{"compound": "sulfur at the Σ9 (114)[1-10] symmetric tilt grain boundary in fcc iridium", "system": "areal solute density 1/1.25 nm⁻²", "method": "r²SCAN", "remark": "not checked against measurements; the parted cell's thin grains changed as it relaxed", "E(solute at its most stable site on either fracture surface) − E(solute on a substitutional site in bulk Ir) [eV]": -5.21}